DFT results

| Compound | Symmetry | Case | Method | Result |
|---|---|---|---|---|
| NbSSe | - | isolated sheet, +1% biaxial strain in its plane | DFT-PBEsol | lowest optical phonon at the zone centre (negative if imaginary) 156.6 cm⁻¹ |
| CdZnTe2 | R3m | - | DFT-PBE | lowest optical phonon at the zone centre (negative if imaginary) 34.68 cm⁻¹ |
| RbAgBr₂ | P-3m1, #164 | - | SevenNet-l3i5 (machine-learned potential) | lowest optical phonon at the zone centre (negative if imaginary) 25.66 cm⁻¹ |
| SnZrO₃ | R3m, #160 | +1% biaxial strain in the (0001) plane, other dimensions held | PBE+D3(BJ)-ATM | lowest optical phonon at the zone centre (negative if imaginary) 133.6 cm⁻¹; mean electronic relative permittivity 5.794; long-wavelength refractive index (mean over directions) 2.407; birefringence (extraordinary less ordinary index) -0.121 |